{"compound": "ScGe2SbTe5", "space_group": "P3m1, No. 156", "system": "neutral point defect O_{i}, 36-atom cell", "method": "rVV10", "displacement d_max of the most displaced host atom [Å]": 0.602}
{"compound": "tetragonal zircon BiVO4", "space_group": "I41/amd, No. 141", "system": "(110)-oriented surface, 7.8 Å film", "method": "DFT-PBE", "surface energy [J m-2]": 0.48}
{"compound": "lithium titanium oxide LiTiO2", "space_group": "P4/mmm, No. 123", "method": "DFT-PBE", "mean density of states in a window of roughly ±0.2 eV centred on E_F [states/eV per atom]": 0.295, "average v_F [10⁵ m/s]": 5.279}
{"compound": "θ-Al2Cu", "method": "SCAN", "mean density of states in a window of roughly ±0.4 eV centred on E_F [states/eV per atom]": 0.331}
{"compound": "ordered Ta0.75Nb0.25C", "space_group": "I4/mmm, No. 139", "system": "neutral point defect V_{Nb}, 32-atom cell", "method": "DFT (r2SCAN)", "average nearest-neighbor outward relaxation at the defect site [Å]": 0.026, "displacement d_max of the most displaced host atom [Å]": 0.091}
{"compound": "In2NAs", "space_group": "R3m, No. 160", "method": "DFT-PBEsol", "volume [Å³/atom]": 21.2}
{"compound": "LiAlPI", "space_group": "R3m, No. 160", "system": "(11-20)-oriented surface, 4.2 Å film", "method": "DFT (LDA)", "remark": "doubtful: the cells may differ in a second way, such as a distortion that only some of them made, so their differences needn't come from the stated change", "conduction band minimum below the vacuum level [eV]": 3.07}
{"compound": "Mg-Ag-La compound MgAg2La", "space_group": "Fm-3m, No. 225", "system": "(110)-oriented surface, 10.1 Å film", "method": "PET-MAD-S 1.6 (machine-learned potential)", "surface energy [J m-2]": 0.81}
{"compound": "tantalum tungsten molybdenum nitride TaW2Mo2N5", "space_group": "P-6m2, No. 187", "system": "neutral point defect V_{N} (next to 6 W), 40-atom cell", "method": "DFT-PBE", "average nearest-neighbor outward relaxation at the defect site [Å]": -0.038, "displacement d_max of the most displaced host atom [Å]": 0.070}
{"compound": "beta-FeB", "space_group": "Pnma, No. 62", "system": "(001)-oriented surface, 8.0 Å film", "measured": "FeB (Pnma): work function = 3.6 eV", "method": "optB86b-vdW", "vacuum work function [eV]": 4.91}
{"compound": "H4MgCdO4", "space_group": "C2/m, No. 12", "system": "two-dimensional (2D) nanosheet, 1 layer", "method": "HSE06@PBE", "computed min. direct gap [eV]": 4.271}
{"compound": "Ni-Al compound NiAl3", "space_group": "C2/m, No. 12", "method": "DFT (LDA)", "volume [Å³/atom]": 13.3}